DFT results

Task: estimate the r2SCAN+D3(BJ) result for an iodine dopant on a selenium site (site 1 of 3) in Pt5S5Se3Te2 [P3m1] (site fraction 1/9).
Answer: mean density of states in a window of roughly ±0.4 eV centred on EF 0.299 states/eV per atom

Q: What does HSEsol give for the neutral nitrogen interstitial in Pd5CuIn2 intermetallic [Pbam] (supercell of 32 atoms)?
A: The mean density of states in a window of roughly ±0.4 eV centred on EF is 0.248 states/eV per atom.

Task: estimate the DFT (LDA) result for Cr substituting for V in B2 VRu [Pm-3m] (25% Cr).
Answer: mean density of states in a window of roughly ±0.4 eV centred on EF 1.393 states/eV per atom, spin polarization near the Fermi level 21.04 %, cell spin magnetic moment 2.956 μ_B and largest on-site spin moment 2.047 μ_B

Task: estimate the DFT (r2SCAN) result for the neutral nitrogen vacancy in ZrWN (zirconium tungsten nitride) [P4/nmm] (supercell of 24 atoms).
Answer: mean density of states in a window of roughly ±0.4 eV centred on EF 0.725 states/eV per atom

Task: estimate the DFT (r2SCAN) result for Li substituting for Hf in Co2HfSi2 [I4/mmm] (1 in 5).
Answer: mean density of states in a window of roughly ±0.4 eV centred on EF 0.431 states/eV per atom

Task: estimate the DFT (PBEsol) result for a gold dopant on a silver site (site 3 of 3) in Ag3Cu intermetallic [P4/nmm] (site fraction 1/24).
Answer: mean density of states in a window of roughly ±0.4 eV centred on EF 0.288 states/eV per atom

Task: estimate the DFT (r2SCAN) result for silver bismuth telluride [R-3m].
Answer: mean density of states in a window of roughly ±0.4 eV centred on EF 0.153 states/eV per atom

Q: What does HISS give for a mercury dopant on an aluminum site (6-fold site) in Pt2Al3 intermetallic [P-3m1] (site fraction 1/18)?
A: The mean density of states in a window of roughly ±0.4 eV centred on EF is 0.165 states/eV per atom.

Task: estimate the r2SCAN+D3(BJ) result for neutral hafnium on the tellurium site (site 2 of 3) in ordered HfS0.5Te1.5 [C2/m] (supercell of 36 atoms).
Answer: mean density of states in a window of roughly ±0.4 eV centred on EF 0.318 states/eV per atom

Q: What does hybrid DFT (HSE06) give for the neutral gold vacancy in Mg3La3PdAu2 intermetallic [P31m] (supercell of 54 atoms)?
A: The mean density of states in a window of roughly ±0.4 eV centred on EF is 0.720 states/eV per atom.

Q: What does hybrid DFT (HSE06) give for a gallium dopant on a silicon site (site 1 of 4) in ordered Sn0.1Si0.4Ge0.5 [R3m] (site fraction 1/16)?
A: The mean density of states in a window of roughly ±0.4 eV centred on EF is 0.074 states/eV per atom.

Task: estimate the MS2 result for A15 Mo3Al [Pm-3n].
Answer: mean density of states in a window of roughly ±0.4 eV centred on EF 0.441 states/eV per atom

Q: What does DFT (r2SCAN) give for the neutral aluminum vacancy (site 4 of 5) in InAl5N5As [P3m1] (supercell of 36 atoms)?
A: The mean density of states in a window of roughly ±0.4 eV centred on EF is 0.072 states/eV per atom.

Task: estimate the DFT (r2SCAN) result for neutral silicon on the copper site in TbCuSi (terbium copper silicide) [P63/mmc] (supercell of 24 atoms).
Answer: mean density of states in a window of roughly ±0.4 eV centred on EF 0.563 states/eV per atom, spin polarization near the Fermi level -18.10 %, cell spin magnetic moment 49.26 μ_B and largest on-site spin moment 5.898 μ_B

Task: estimate the rMS-RPBEl result for zirconium monosulfide [P4/nmm].
Answer: mean density of states in a window of roughly ±0.4 eV centred on EF 0.601 states/eV per atom

Task: estimate the OFR2 result for Si2CGe [Pmm2].
Answer: mean density of states in a window of roughly ±0.4 eV centred on EF 0.106 states/eV per atom

Task: estimate the HISS result for Ti substituting for Y in Mg3Y3Rh2Zn [P31m] (1 in 9).
Answer: mean density of states in a window of roughly ±0.4 eV centred on EF 0.558 states/eV per atom

Task: estimate the r2SCAN+SOC result for a neutral Al-on-Nb antisite in Ti2NbAl9 [I4/mmm] (48-atom cell).
Answer: mean density of states in a window of roughly ±0.4 eV centred on EF 0.307 states/eV per atom

Task: estimate the hybrid DFT (HSE06) result for IrPt3Ni3 intermetallic [R-3].
Answer: mean density of states in a window of roughly ±0.4 eV centred on EF 0.411 states/eV per atom, spin polarization near the Fermi level -22.72 % and largest on-site spin moment 1.240 μ_B

Task: estimate the DFT (PBEsol) result for a sodium dopant on a calcium site in ordered Sr0.5Ca0.5Si2 [I-4m2] (site fraction 1/5).
Answer: mean density of states in a window of roughly ±0.4 eV centred on EF 0.302 states/eV per atom

Task: estimate the optB88-vdW result for a nickel dopant on a palladium site in palladium ditelluride [P-3m1] (site fraction 1/9).
Answer: mean density of states in a window of roughly ±0.4 eV centred on EF 0.482 states/eV per atom

Q: What does DFT (r2SCAN) give for ScCuGa2 intermetallic [P4/mmm]?
A: The mean density of states in a window of roughly ±0.4 eV centred on EF is 0.462 states/eV per atom.

Task: estimate the r2SCAN+SOC result for a ruthenium dopant on a rhodium site in YRh2Zn3 intermetallic [P6/mmm] (site fraction 1/12).
Answer: mean density of states in a window of roughly ±0.4 eV centred on EF 0.614 states/eV per atom

Q: What does DFT (PBEsol) give for a rhodium dopant on a niobium site in D022 niobium trialuminide (site fraction 1/9)?
A: The mean density of states in a window of roughly ±0.4 eV centred on EF is 0.199 states/eV per atom.

Task: estimate the hybrid DFT (HSE06) result for a neutral Se-on-Sc antisite in YScSe2 [P4/mmm] (32-atom cell).
Answer: mean density of states in a window of roughly ±0.4 eV centred on EF 0.400 states/eV per atom

Q: What does BEEF-vdW give for IrRh6Zn intermetallic [P4/mmm]?
A: The mean density of states in a window of roughly ±0.4 eV centred on EF is 1.097 states/eV per atom.

Task: estimate the AM05 result for Pt substituting for Pd (site 2 of 3) in Ba2Pd4SbBi3 [C222] (1 in 12).
Answer: mean density of states in a window of roughly ±0.4 eV centred on EF 0.509 states/eV per atom

Q: What does r2SCAN+SOC give for a silicon dopant on a germanium site in tungsten digermanide [I4/mmm] (site fraction 1/18)?
A: The mean density of states in a window of roughly ±0.4 eV centred on EF is 0.220 states/eV per atom.

Q: What does DFT (PBEsol) give for Mg2AuAl [Fmmm] (remark: doubtful: it relaxed to a cell whose proportions differ from the given one's by over 8%)?
A: The mean density of states in a window of roughly ±0.4 eV centred on EF is 0.348 states/eV per atom and the alloy formation enthalpy from the I4/mmm parent compounds Mg3Al and Au3Al is -230.9 meV per atom.

Q: What does hybrid DFT (HSE06) give for neutral germanium on the aluminum site in Y3NiAl3Ge2 (yttrium nickel aluminum germanide) [P31m] (supercell of 27 atoms)?
A: The mean density of states in a window of roughly ±0.4 eV centred on EF is 0.352 states/eV per atom.

Q: What does DFT (PBEsol) give for Ba2Au5Sb2As [P-4m2] (remark: doubtful)?
A: The mean density of states in a window of roughly ±0.4 eV centred on EF is 0.318 states/eV per atom.

Q: What does DFT (PBEsol) give for a neutral Ba vacancy (8-fold site) in Ba5Au2Ga [I4/mcm] (32-atom cell)?
A: The mean density of states in a window of roughly ±0.4 eV centred on EF is 1.008 states/eV per atom.